First-principles data

At the HSE06 level, Cd3ZnS2Te2 in R3m (+1% biaxial strain in the (0001) plane) shows a lattice constant a of 4.367 Å, a lattice constant c of 42.15 Å, a density of 5.166 g/cm³, a mean distance to the nearest neighbour of 2.557 Å, a shortest distance from Cd to its first shell of neighbours of 2.536 Å and a longest distance from Cd to its first shell of neighbours of 2.837 Å.

At the r2SCAN level, Mn3Co2IrSi6 in C2/m shows a lattice constant a of 7.971 Å, a lattice constant b of 5.547 Å, a lattice constant c of 6.193 Å, a density of 8.180 g/cm³, a mean distance to the nearest neighbour of 2.376 Å and a β of the conventional cell of 107.4 °.